## CH3CH(CH3)OH on Ru(0001)
detailed balance with unit sticking on optB88-vdW//rev-vdW-DF2 results
remark: the same calculation in rev-vdW-DF2 missed its lab check on binding energies
log10 of the desorption rate constant in s⁻¹ at 200 °C: 6.7
log10 of the desorption rate constant in s⁻¹ at 300 °C: 8.4
log10 of the desorption rate constant in s⁻¹ at 400 °C: 9.5

## atomic F adsorbed on bare α-quartz SiO2(0001), closed by siloxane bridges, coverage 0.70 per nm²
r2SCAN+rVV10 results
remark: a bond of the surface opens
shortest F-Si bond length between adsorbate and surface: 1.56 Å

## an isolated pair of neutral Ge and Hg atoms, lowest electronic state found, relative to the separate atoms
scalar-relativistic Hartree-Fock results
remark: not checked against measurements
interaction potential at an internuclear distance of 0.8 Å: 548.4 eV
interaction potential at an internuclear distance of 0.9 Å: 342.9 eV
interaction potential at an internuclear distance of 1 Å: 217.5 eV
interaction potential at an internuclear distance of 1.1 Å: 137.3 eV
interaction potential at an internuclear distance of 1.2 Å: 87.13 eV
interaction potential at an internuclear distance of 1.3 Å: 55.96 eV

## amorphous InGaZnO4 cooled from the melt at 270 K/ps, Ga atom (bonded to 4 O; 2.60 Å from the defect) at interstitial H (charge +1; as a hydroxyl; nearest metals Zn at 2.4 Å, In at 2.6 Å, Ga at 2.6 Å, In at 2.8 Å and In at 2.9 Å)
LAK on r2SCAN geometries results
remark: such values missed their lab check; a learned potential made the glass
⁷¹Ga quadrupole coupling C_Q (eQV_zz/h): 17.5 MHz

## H/Si(110) (1 H on each first-layer Si), reaction Si-H* + SiMe3(NMe2) → Si-NMe2* + SiHMe3 (SiMe3(NMe2) = (dimethylamino)trimethylsilane), 1.25 nm² cell, gas at 10 Pa
transition-state theory on r2SCAN+rVV10 results
remark: this method missed its lab check on sticking probabilities; with estimated vibrations
base-10 logarithm of the Arrhenius A factor for reaction from the adsorbed precursor state in s⁻¹ at 250 °C: 10.1
log10 of the forward rate constant from the adsorbed state (s⁻¹) at 250 °C: -12.8

## freestanding (-101)-oriented monoclinic HfO2 (P21/c) thin film with a thickness of 16 cation layers, bare
one-shot HSE06 on r2SCAN+rVV10 orbitals and geometries results
remark: not checked against measurements
surface energy per unit area (mean of both faces): 1.47 J/m²
ΔE vs. bulk monoclinic (P21/c): 198.6 meV per cation

## (110) surface of molybdenum with a 2×1 superstructure of oxygen in threefold hollows at half-monolayer coverage, Mo atom (in F4Mo; bonded to 4 F, and to 2 O of the surface) of reacted MoF6 (split into F4Mo (on Mo and O) and 2 × F (on Mo)), coverage 0.89 per nm²
r2SCAN on r2SCAN+rVV10 geometries results
remark: other products may be lower
ground-state Bader charge of Mo: 2.58 e
Bader charge of Mo with the core hole (hole charge included): 2.15 e
ΔN_Bader of the adsorbate (core-hole state minus ground state, overestimates charge transfer): 1.28

## Hf(NEt2)4 adsorbed on hydroxylated monoclinic ZrO2(-111), with 4.5 bridging OH per nm², coverage 0.56 per nm², intact
rev-vdW-DF2//r2SCAN+rVV10 results
remark: not checked against measurements; at best metastable, as a reacted form is lower in r2SCAN+rVV10
binding energy to the surface (negative if bound): -1.24 eV

## aqueous [Cd(C2H7NO)(H2O)4]²⁺, octahedral, singlet, ligand bound by 1 alcohol OH and 1 amine N, protonated at coordinated alcohol O; ligand, in any protonation state: ethanolamine
B3LYP-D4/C-PCM with no outer waters results
Cd–N(amine) distance: 2.284 Å
bond length from Cd to the ligand's alcohol OH: 2.423 Å
shortest Cd–O(aqua) bond length: 2.334 Å
longest Cd–O(aqua) distance: 2.374 Å

## loss of one H atom from adsorbed OCHC(O)O to the Cu(111) surface, leaving OC(O)CO* and H*
optB88-vdW//rev-vdW-DF2 results
remark: not checked against measurements
ΔE_rxn (species adsorbed separately): 0.73 eV

## alpha-Si3N4 [#159], iridium substituting for silicon, on the 6c site with 4 N neighbours at a mean 1.74 Å
r²SCAN results
remark: the spin is unsure
no. of unpaired electrons for defect charge -5: 0.0
local magnetic moment on the Ir atom in charge state +2, within its PAW sphere: 0.21 μB
local magnetic moment on the Ir atom in charge state 0, within its PAW sphere: 0.55 μB
local magnetic moment on the Ir atom in charge state -2, within its PAW sphere: 0.55 μB
local magnetic moment on the Ir atom in charge state -4, within its PAW sphere: 0.58 μB

## NiAl(110) (clean surface), C atom (bonded to H and 2 O, and to Ni of the surface) of intact adsorbed HCOOH, coverage 1.08 per nm²
r2SCAN+rVV10 results
bond distance R(C–H): 1.09 Å
distance from C to its nearest bonded O neighbour: 1.35 Å
longest C-O bond distance: 1.57 Å
C(adsorbate)-Ni(surface) bond distance: 1.96 Å
vertical position with respect to the top non-H surface atom prior to adsorption: 1.7 Å

## the gas-phase dissociation LaHCl2⁺ → LaCl2 + H⁺
ωB97M-V//ωB97X-D3(BJ) results
remark: not checked against measurements
dissociation energy at 0 K: 7.65 eV

## periodic bulk crystal of CuCl2 [C2/m], etch reaction CuCl2(s) + CH3OH(g) → CuCl(OCH3)(g) + HCl(g)
HSE06-D3(BJ)//r2SCAN+rVV10 results
remark: only r2SCAN+rVV10 has a lab check's verdict
overall reaction energy per atom removed: 2.77 eV

## NH2/H-terminated AlN(10-10) (one NH2 on each surface Al, one H on each surface N), band of the rock of CH3 bonded to N (mixed with the rock of CH3 bonded to C; skeletal bend at N bonded to two C and Hf; the 3rd highest in wavenumber of 3 such; one mode per cell) at the reacting site after the step N-H* + Hf(NEtMe)4 → N-Hf(NEtMe)3* + HNEtMe, 0.9 nm² cell
GGA-PBEsol results
remark: the product may have lower forms
harmonic wavenumber: 541 1/cm

## thermally activated atomic layer deposition of Al3Ti on the Al termination of Al3Ti(110) by successive exposures to Ti[CH3CH(CH3)O]4, Al(CH3)3 and then H2, doses: 10 Pa for 2 s then 100 Pa for 10 s then 100 Pa for 10 s, with 5 s purges
a mean-field microkinetic model on optB88-vdW//rev-vdW-DF2 (worse than guessing on published processes) results
remark: this model missed its lab check; the model has no sink for the precursor's carbon, so any that stays limits growth; saturation is unsure, as dense layers rebuild the surface; no growth of Al3Ti, with solid TiC favoured; that may be false, as this functional puts deposition too far uphill; not yet steady
net Al deposition per ALD cycle at 100 °C: 0.011 atoms/nm²
net Ti deposition per ALD cycle at 100 °C: 0.014 atoms/nm²
net Al deposition per ALD cycle at 200 °C: -0.0094 atoms/nm²
net Ti deposition per ALD cycle at 200 °C: 0.0071 atoms/nm²

## adsorbed Cu6 cluster on Si0.5Ge0.5(100)-(2×1) with the dangling bond of each surface dimer atom saturated by one H, lowest form found, unreacted with the surface
GGA-PBEsol results
remark: the same calculation in r2SCAN+rVV10 missed its lab check; a larger cell may hold a lower, longer shape; rests on an intact structure that is metastable against reacting with the surface
E_form per atom (vs. bulk metal): 1.13 eV
binding energy per atom relative to free atoms (positive = bound): 2.94 eV
fragmentation energy into adsorbed clusters of 4 and 2 atoms: 0.85 eV
fragmentation energy into adsorbed clusters of 3 and 3 atoms: 0.83 eV

## amorphous In2O3, O atom (bonded to 3 In; 3.11 Å from the defect) at an O vacancy holding one H (charge -1; as H on metal; the missing O was bonded to 3 In; nearest metals In at 1.4 Å, In at 1.9 Å, In at 2.3 Å, In at 3.1 Å and In at 3.8 Å)
r²SCAN results
remark: such values missed their lab check; a learned potential made the glass; metals trap two of the electrons, and in HSE06 such forms are almost never as stable as charge +1
NQCC C_Q for ¹⁷O: 5.22 MHz
EFG asymmetry parameter η: 0.48